Calculated properties

Ta2FeNi intermetallic (#38); r2SCAN; average Bader volume of Ta: 14.1 Å^3; average Bader volume of Fe: 14.4 Å^3; average Bader volume of Ni: 14.3 Å^3